Computed values

Formula, Space group, Case, Method, Vacuum work function [eV]
B2 TiZn, Pm-3m, (110) surface, r2SCAN, 4.4